Computed values

GGA-PBE predicts that InNiZr2Zn (Cmmm, orthorhombic) (at 2.5 GPa) has a density of states within about 0.2 eV of the Fermi level of 0.587 states/eV per atom.
GGA-PBE gives ordered IrNiSi0.5Ge1.5 (Pm, monoclinic) (+2% biaxial strain in the (001) plane) a density of states within about 0.2 eV of the Fermi level of 0.310 states/eV per atom.
GGA-PBE gives Rb4CoAuC4 (P-3m1) a density of states within about 0.2 eV of the Fermi level of 0.465 states/eV per atom, a spin polarisation near the Fermi level of -66.90 % and a largest spin moment on one atom of 0.462 μB.
GGA-PBEsol predicts that AuInO2 (R-3m) (-3% uniaxial strain along [11-20], other dimensions held) has a density of states within about 0.2 eV of the Fermi level of 0.132 states/eV per atom, an energy relative to the unstrained cell of 8.008 meV/atom, a uniaxial stress, positive in tension of -5.600 GPa and a mean Fermi velocity of 2.233 10⁵ m/s.
r²SCAN gives NbTa2TiC4 (C2/m, monoclinic) (+1% uniaxial strain along [100]) a density of states within about 0.2 eV of the Fermi level of 0.311 states/eV per atom, an energy relative to the unstrained cell of 1.693 meV/atom and a uniaxial stress, positive in tension of 4.927 GPa.
GGA-PBE gives ordered Si0.5Ge0.125Sn0.375 (P2, monoclinic) (-3% biaxial strain in the (001) plane) a density of states within about 0.2 eV of the Fermi level of 0.052 states/eV per atom, an energy relative to the unstrained cell of 16.31 meV/atom and a mean in-plane stress, positive in tension of -3.434 GPa.
AM05 predicts that Co3Fe (P4/mmm, tetragonal) (+2% biaxial strain in the (100) plane) has a density of states within about 0.2 eV of the Fermi level of 1.118 states/eV per atom, a mean Fermi velocity of 2.921 10⁵ m/s, a spin polarisation near the Fermi level of -70.74 % and a largest spin moment on one atom of 2.622 μB.
r²SCAN gives Pd4Co2Si3 (Amm2) (spins alternating (010) planes) a density of states within about 0.2 eV of the Fermi level of 0.597 states/eV per atom and a largest spin moment on one atom of 0.866 μB.